DFT results

Crystal	Space group	System	Method	Average distance from each atom to its closest neighbor [angstrom]	avg. NN distance at the As site (7 neighbors) [angstrom]
InLiAs	No. 164	in the LiInP lattice	r²SCAN	2.579	2.595